Computed values

r2SCAN predicts that GaPdMg(100) (space group I4mm) (t<sub>film</sub> = 8.1 Å) has a mean distance to the nearest neighbour of 2.628 Å, a distance between the film's outermost nuclei of 6.512 Å and a shortest distance between two atoms of 2.543 Å.
r2SCAN gives the (010) surface of Y6ZnSe5 (space group C2/m) (6.1 Å film) a mean distance to the nearest neighbour of 2.806 Å, a distance between the film's outermost nuclei of 4.227 Å and a shortest distance between two atoms of 2.711 Å.
r2SCAN predicts that the (11-20) surface of WRuNiSi3 (space group R3m) (7.8 Å film) has a mean distance to the nearest neighbour of 2.325 Å, a distance between the film's outermost nuclei of 6.207 Å and a shortest distance between two atoms of 2.183 Å.
HSE06 predicts that GaInTe<sub>3</sub>(010) (space group Cc) (t<sub>film</sub> = 6.4 Å) has a mean distance to the nearest neighbour of 2.631 Å, a distance between the film's outermost nuclei of 5.289 Å and a shortest distance between two atoms of 2.582 Å.
r2SCAN predicts that Cu<sub>2</sub>AgPt(100) (space group I4/mmm) (t<sub>film</sub> = 8.0 Å) has a mean distance to the nearest neighbour of 2.576 Å, a distance between the film's outermost nuclei of 6.243 Å and a shortest distance between two atoms of 2.549 Å.
r2SCAN predicts that the (010) surface of C54 TiGe2 (space group Fddd) (8.5 Å film) has a mean distance to the nearest neighbour of 2.587 Å, a distance between the film's outermost nuclei of 7.552 Å and a shortest distance between two atoms of 2.548 Å.
r2SCAN gives the (010) surface of SnZnO2 (space group Pm) (8.5 Å film) a mean distance to the nearest neighbour of 1.984 Å, a distance between the film's outermost nuclei of 7.122 Å and a shortest distance between two atoms of 1.885 Å.
HSE06 gives Ce<sub>2</sub>N<sub>2</sub>Se(11-20) (space group P-3m1) (t<sub>film</sub> = 7.8 Å) a mean distance to the nearest neighbour of 2.322 Å, a distance between the film's outermost nuclei of 6.148 Å and a shortest distance between two atoms of 2.124 Å.
HSE06+D3 gives a sheet of TeS2 (space group C2) (2 layers) a mean distance to the nearest neighbour of 2.175 Å, a height between the outermost atoms of 5.865 Å and a mean spacing of the layers of 4.326 Å.
PBEsol gives Ge<sub>3</sub>SiC<sub>4</sub>(010) (space group Cm) (t<sub>film</sub> = 13.0 Å) a mean distance to the nearest neighbour of 1.759 Å, a distance between the film's outermost nuclei of 12.43 Å and a shortest distance between two atoms of 1.405 Å.
r2SCAN predicts that the (010) surface of Sr2Bi2O2Se3 (space group C2/m) (8.1 Å film) has a mean distance to the nearest neighbour of 2.357 Å, a distance between the film's outermost nuclei of 6.486 Å and a shortest distance between two atoms of 2.048 Å.
PBEsol predicts that the (110) surface of FeCoPdNi (space group P4mm) (3.6 Å film) has a mean distance to the nearest neighbour of 2.369 Å, a distance between the film's outermost nuclei of 1.953 Å and a shortest distance between two atoms of 2.289 Å.